formula, symmetry, functional, surface formation energy [J/m^2]
(001)-oriented Ag2Pt surface, Cmcm, r²SCAN+rVV10, 1.70